Calculated properties

At the binary-encounter-Bethe (BEB) theory on Hartree-Fock orbitals with an ωB97M-V threshold level, gaseous InFCl (name: chlorofluoroindium) (remark: not checked against measurements) shows an electron-impact ionization rate coefficient (Maxwellian electrons, kT = 2 eV) of 1.5e-16 m³/s, an electron-impact ionization rate coefficient (Maxwellian electrons, kT = 3 eV) of 1.3e-15 m³/s, an electron-impact ionization rate coefficient (Maxwellian electrons, kT = 5 eV) of 9.1e-15 m³/s and an electron-impact ionization rate coefficient (Maxwellian electrons, kT = 10 eV) of 4.9e-14 m³/s.
According to transition-state theory on rev-vdW-DF2//r2SCAN+rVV10, HfCl4 adsorbed on noncrystalline SiO₂ with a surface Si-CH₃ concentration of 4.1 per nm² (1.45 nm² slab cell, gas phase at 10 Pa) (remark: not checked against measurements; one patch of a glass that a learned potential made; the slab may have a lower form) has a log10 of the equilibrium fractional coverage by the intact molecule, ignoring reactions (250 °C) of -6.4.
According to r²SCAN, aluminum arsenide (space group F4̄3m) (tensile loading in the [111] direction, uniaxial stress state) has a volume change (at 1% tensile strain) of 0.6 %, a volume change (at 2.5% tensile strain) of 1.6 %, a volume change (at 5% tensile strain) of 3.2 %, a volume change (at 7.5% tensile strain) of 5.0 %, a volume change (at 10% tensile strain) of 6.9 % and a volume change (at 12.5% tensile strain) of 8.9 %.
At the ωB97M(2)//PBE0-D3(BJ) level, the gas-phase reaction Mg(OH)2 → Mg(OH) + OH (remark: not checked against measurements) shows a bond dissociation enthalpy at 298 K of 438.8 kJ/mol.
At the PBEsol on r2SCAN+rVV10 geometries level, an unsupported 8-cation-layer (110) slab cleaved from ferroelectric o-ZrO₂ (Pca21) (bulk P along [001], H₂O surface density of 5 per 37 Å² on each of the two faces) (remark: not checked against measurements) shows an energy relative to the bulk monoclinic (P21/c) phase and free H2O at 0 K of -238.2 meV per cation and an energy of the crystal that it was cut from relative to the bulk monoclinic (P21/c) phase of 52.3 meV per cation.
At the HISS level, interstitial O in amorphous InGaZnO4 (at a site where it rests at charge 0 as a peroxide ion, with O bonded to Zn at 2.05 Å, Ga at 2.07 Å, and O bonded to Ga at 1.95 Å, Zn at 2.10 Å, In at 2.28 Å, Fermi level at the conduction band minimum, against ½O2) (remark: a learned potential made the glass; not checked against measurements, and a related check on crystals missed; one site in one model) shows a formation energy (charge 0) of 1.09 eV and a formation energy (charge -2) of -2.05 eV.
According to r2SCAN ΔSCF on HSE06 geometries, an O atom (bonded to 2 Si at 1.60 to 1.64 Å with an angle of 146°; 3.2 Å from the defect's centre; 0.8 Å into the amorphous SiO2 from the interface) at a Si dangling bond (backed by two Si and one Ge, a model of the Pb1 centre) (charge -1; 0.7 Å into the Si0.75Ge0.25 from the interface) in a stack of SiO₂-capped Si₀.₇₅Ge₀.₂₅(001) pseudomorphically strained to silicon (remark: atoms' shifts narrowly missed their lab check; one small model of the interface; the alloy is an ordered stand-in) has a core-level O 1s binding-energy shift (relative to the mean line inside the amorphous SiO2 without the defect) of -1.35 eV.
At the rev-vdW-DF2//r2SCAN+rVV10 level, SiH4 adsorbed on Si(110), with one H on each top Si atom (1.25 nm² cell) (remark: not checked against measurements) shows a molecular adsorption energy (negative if bound) of -0.16 eV.
According to r2SCAN+rVV10, gadolinium-doped HfO₂ in the polar Pca2_1 phase, Gd on 6.25% of cation sites with compensating V_O on 1.56% of O sites (0 GPa, Hf₃₀Gd₂O₆₃ quasirandom supercell, single configuration) (remark: not checked against measurements; 4f levels left out) has a theoretical band gap (counting any defect levels) of 3.80 eV.
At the PBEsol on rescaled r2SCAN geometries level, an isolated 1.76 nm thick (111) slab of rhodium (space group Fm3̄m) (8 atomic layers thick, top surface covered by an ordered hydrogen overlayer at 8 atoms nm⁻², T = 300 K, current ∥ [101̄]) (remark: not checked against measurements; functionals differ widely on its moments) shows a ballistic conductance per width of 38.1 G₀/nm, a ballistic conductance per cross-sectional area of 1.69 ×10¹⁵ S/m², a ratio to the bulk's ballistic conductance per area of 0.726 and a ratio to the bulk's conductivity (at the same constant relaxation time) of 0.531.
According to rev-vdW-DF2, the dissociation of adsorbed CHCHCHCH into adsorbed CHCHCHC and H on Ru(0001) (remark: not checked against measurements) has a reaction energy (each species adsorbed separately) of -0.36 eV.
According to optB88-vdW//rev-vdW-DF2, the reaction Si3H8* + Cl* → SiH3SiH2SiH2* + HCl* on Ru/Si-terminated CsCl-type RuSi(110) (remark: the same calculation in rev-vdW-DF2 missed its lab check; an adsorbate has partly split) has an activation barrier from the separately adsorbed reactants of 1.19 eV.
At the transition-state theory on r2SCAN+rVV10 level, the reaction AsCl3(g) → AsCl2* + Cl* (dissociative adsorption) at two bonded surface atoms (bare Ge and bare Ge) on otherwise H-covered Ge(110) (1.36 nm² cell) (remark: this method missed its lab check on barriers) shows a log10 of the rate of crossing the barrier in s⁻¹ (from the gas at 1 Torr, per free site, 400 °C) of 4.1, a log10 of the rate of crossing the barrier in s⁻¹ (from the gas at 1 Torr, per free site, 500 °C) of 3.8, a log10 of the rate constant of crossing the barrier in s⁻¹ (from the adsorbed state, 300 °C) of 11.6, a log10 of the rate constant of crossing the barrier in s⁻¹ (from the adsorbed state, 400 °C) of 11.7 and a log10 of the rate constant of crossing the barrier in s⁻¹ (from the adsorbed state, 500 °C) of 11.8.
According to r²SCAN, a free-standing 1.12 nm thick (111) film of RuAl (space group Pm-3m) (13 atomic layers, both faces Al-terminated, with 6.5 H atoms/nm² adsorbed in an ordered layer on the top face) has a density of states at the Fermi level (per atom of the conductor) of 0.932 states/(eV atom).
According to r2SCAN+rVV10, wurtzite AlN with Ga on 16.7% of the cation sites and Lu on 16.7% of the cation sites (stress-free, one quasi-random Al32Ga8Lu8N48 cell) has a volume per cation site of 22.82 Å³, a c/a ratio of 1.582 and a mean internal parameter u of 0.3849.
According to rev-vdW-DF2 on r2SCAN+rVV10 geometries, the reaction Si-OH + HCl → Si-Cl + H2O of one molecule with one Si-OH bond in SiO₂ (amorphous, Si:OH = 6:1, model formula Si₃₆O₇₅H₆) (scissile bond 1.62 Å, one site picked for a low-lying TS, Si reaction center bound to 4 O, departing O bound to 1 H and 1 Si at 118° from the scissile bond) (remark: not checked against measurements; the glass is a bond-switching model) has an energy of the molecule beside the bond before it reacts (relative to the free gas and the empty glass) of -0.52 eV.
According to HSE06 ΔSCF on r2SCAN+rVV10 geometries, a Cl atom (bonded to Hf of the surface; accepting an H bond from O) of reacted SiCl4 (split into Cl3Si (on Hf and O) and Cl (on Hf)) on hydroxylated monoclinic HfO₂ (1̄11) facet with 2.3 terminal OH and 2.3 μ-OH groups per nm² (surface concentration Γ = 0.76 nm⁻²) (remark: its lab check passed, but had no case like this; other products may be lower) has a core-level Cl 2p3/2 binding energy (from the vacuum level of the adsorbate-free surface, calibrated to one measured line) of 202.72 eV.
At the scalar-relativistic LDA level, a free pair of neutral manganese and niobium atoms (zero of energy at infinitely separated atoms, lowest electronic state obtained) (remark: not checked against measurements) shows an interaction energy (1.2 Å apart) of 25.03 eV, an interaction energy (1.3 Å apart) of 10.75 eV, an interaction energy (1.4 Å apart) of 2.465 eV, an interaction energy (1.5 Å apart) of -2.064 eV, an interaction energy (1.6 Å apart) of -4.287 eV and an interaction energy (1.8 Å apart) of -5.206 eV.
At the r2SCAN+rVV10//rev-vdW-DF2 level, SiH₃I_ad → SiH₂I_ad + H_ad on δ-Ni₂Si (100) (Ni-terminated, axes b < a < c) (remark: the same calculation in rev-vdW-DF2 missed its lab check; it probably has a faster way to split) shows an activation barrier from the adsorbed reactant of 0.00 eV and an energy of the transition state relative to the gas-phase reactant of -2.61 eV.
According to DD-PBE0 on r2SCAN geometries, Zn_i in Si-rich a-SiN:H with 13 at.% H (charge 0 e, most stable site in each amorphous cell, cell-averaged) (remark: not checked against measurements; the glass is a bond-switching model) has a solution energy (against a free Zn atom) of -0.12 eV.
At the r2SCAN+rVV10//rev-vdW-DF2 level, CsCl-type RhZn (remark: not checked against measurements) shows a harmonic free energy of formation at 200 °C of -0.415 eV/atom, a harmonic free energy of formation at 300 °C of -0.411 eV/atom and a harmonic free energy of formation at 400 °C of -0.407 eV/atom.
According to PBE0-D3(BJ)//ωB97X-D3(BJ), the reaction C₂F₃(g) → CF₂C(g) + F(g) (parent molecule: trifluorovinyl radical) (remark: not checked against measurements) has a bond dissociation energy at 0 K of 4.78 eV.
According to rev-vdW-DF2, single Nb atom on freestanding 1H-phase NbS₂ monolayer with two S vacancies on opposite faces at nearest sites (remark: the same calculation in r2SCAN+rVV10 missed its lab check) has an energy relative to the free atom (at the transition state for passing through) of -5.51 eV, an energy relative to bulk Nb (at the transition state for passing through) of 1.84 eV and an energy relative to an adatom on the pristine sheet (at the transition state for passing through) of 1.92 eV.
At the r²SCAN level, a nearest-neighbor V_O–Hᵢ pair in anatase titanium dioxide (space group I4₁/amd) (defect charge of +1) (remark: such values missed their lab check; the H fills the vacancy) shows an initial-state O 1s binding-energy shift from the perfect crystal (one atom 4.0 Å from the defect's centre) of 0.23 eV.